Crystal, Space group, Case, Functional, Remark, Result
free-standing (110) slab of monoclinic (P21/c) HfO2 with 8 cation layers, -, with 3 NH3 taken up on each face per 38 Å² cell, r2SCAN+rVV10, not checked against measurements; some molecules are loosely bound and turn easily; sensitive to the arrangement of H; the k-mesh can miss a band edge, "mean electron affinity χ of the two faces, referenced to the bulk conduction band minimum 0.94 eV"
rutile TiO2 with 1 Ti replaced by Mg and 1 oxygen vacancy in a supercell of 16 formula units, -, "lowest arrangement found, stress-free, space group Cm, the ideal rutile cell's axes a ≤ b, single domain at 0 K and fixed strain", PBEsol, "the same calculation in r2SCAN+rVV10 missed its lab check; the cell is polar, so this may be a frozen ferroelectric's response; undoped rutile TiO2 comes out much too soft", lowest principal value of the static dielectric constant κ 134; intermediate principal static dielectric constant 167; static dielectric constant κ along the highest-permittivity principal axis 277
reaction MoO(OH)I2* + H* → MoOI2* + H2O* on the Mo(111) surface, -, -, r2SCAN+rVV10//rev-vdW-DF2, "the same calculation in rev-vdW-DF2 missed its lab check; the barrier may be far too high, as the path may not begin at the reactant's lowest pose; probably too high; only an estimate, as no saddle converged", reaction barrier referenced to the separately adsorbed reactants 2.67 eV
glassy In2O3, -, "reaction In-O + HF → In-F + H-O of one molecule with one In-O bond, at one 2.24 Å bond picked for a low transition state, with the attacked In bonded to 5 O, and the leaving O to 4 In at angles of 97°, 101° and 135° to the bond", PBE0-D3(BJ) on r2SCAN+rVV10 geometries, a learned potential made the glass, calculated Eg(Γ) before the molecule arrives 2.91 eV
uncovered (111) face of copper, -, "O atom (bonded to H and C) of intact adsorbed tBuCOOH, coverage 1.14 per nm²", RPBE ΔSCF on r2SCAN+rVV10 geometries, "its lab check passed, but had no case like this", O 1s XPS peak position on a Fermi-referenced binding-energy scale calibrated with one measured line 533.44 eV
4H-SiC, -, "Pd_i migration, path: the lowest for long-range travel within one plane, charge 0", r2SCAN, a rival form or path lies close; not checked against measurements, "minimum eigenvalue of ΔPij = Pij(saddle) − ⟨Pij(ground state)⟩, averaged over orientations, P being the elastic dipole tensor (positive for expansion) -10.6 eV; middle eigenvalue of ΔP = P_saddle − ⟨P_ground state⟩, with ⟨ ⟩ the average over orientations (positive for lattice expansion) 6.1 eV; largest principal value of the saddle-point elastic dipole tensor relative to the orientationally averaged ground-state dipole tensor (positive for lattice expansion) 15.2 eV"
alpha-Al2O3, R-3c, "Al-site Gd (Gd_Al), neutral, 1e20 defects/cm³", HSE06 (partly with r2SCAN force constants) + T-matrix and Boltzmann transport, the same calculation in r2SCAN missed its lab check, average phonon-defect scattering rate at 2 THz due to force-constant changes only 0.84 ns⁻¹; average phonon-defect scattering rate at 3 THz due to force-constant changes only 5.0 ns⁻¹; average phonon-defect scattering rate at 4 THz due to force-constant changes only 23 ns⁻¹; average phonon-defect scattering rate at 6 THz due to force-constant changes only 180 ns⁻¹; average phonon-defect scattering rate at 8 THz due to force-constant changes only 170 ns⁻¹; average phonon-defect scattering rate at 12 THz due to force-constant changes only 170 ns⁻¹
a-In–Ga–Zn–O with cation ratio In:Ga:Zn = 5:1:6, -, "O atom (bonded to 3 Zn; 2.81 Å from the defect) at an O vacancy holding one H (charge -1; as H on metal; the missing O was bonded to 2 In and 2 Zn; nearest metals Zn at 2.0 Å, Zn at 2.1 Å, In at 2.1 Å, In at 2.3 Å and In at 3.7 Å)", HSE06 on r2SCAN geometries, "such values missed their lab check; a learned potential made the glass; metals trap two of the electrons, and in HSE06 such forms are almost never as stable as charge +1; includes a lasting rearrangement of the glass; the sign means little, as η is near 1", oxygen-17 quadrupolar coupling C_Q 3.06 MHz
clean (0001) facet of Ru, -, "tricarbonyl(cycloheptatriene)molybdenum adsorbed, 1.01 nm² cell", transition-state theory on rev-vdW-DF2//r2SCAN+rVV10, this method missed its lab check on desorption; the adsorbed molecule has a nearly broken bond, kB T² d ln k_des/dT for molecular desorption at 250 °C 4.55 eV; log10 k_des (k_des in s⁻¹) for desorption of the intact molecule at 150 °C -33.8; log10 k_des (k_des in s⁻¹) for desorption of the intact molecule at 250 °C -23.5; log10 k_des (k_des in s⁻¹) for desorption of the intact molecule at 350 °C -16.5; log10 k_des (k_des in s⁻¹) for desorption of the intact molecule at 450 °C -11.4
a-In–Ga–Zn–O with cation ratio In:Ga:Zn = 2:1:3, -, "In atom (bonded to 5 O; 3.14 Å from the defect) at an O vacancy (charge +2; the missing O was bonded to 1 In and 2 Zn; nearest metals Zn at 2.2 Å, Zn at 2.3 Å, In at 2.4 Å, Zn at 3.1 Å and In at 3.1 Å)", LAK on r2SCAN geometries, "such values missed their lab check, which had only other elements; a learned potential made the glass", ¹¹⁵In quadrupolar coupling constant C_Q -272 MHz
amorphous InGaZnO4 (cooled at 270 K/ps), -, "Ga atom (bonded to 4 O; 3.03 Å from the defect) at interstitial H (charge -1; as a hydroxyl; nearest metals Ga at 2.5 Å, Zn at 2.6 Å, Ga at 2.6 Å, In at 2.8 Å and Ga at 3.0 Å)", HSE06 on r2SCAN geometries, "such values missed their lab check; a learned potential made the glass; metals trap two of the electrons, and in HSE06 such forms are almost never as stable as charge +1; includes a lasting rearrangement of the glass", ⁷¹Ga NMR quadrupolar coupling parameter C_Q 21.5 MHz
H solute at the Σ5(210)[001] STGB in fcc Rh, -, one solute atom per 0.81 nm², r2SCAN, this method missed its lab check, "segregation energy at the most stable site, relative to an interstitial site in bulk Rh (negative = favorable segregation) -0.46 eV"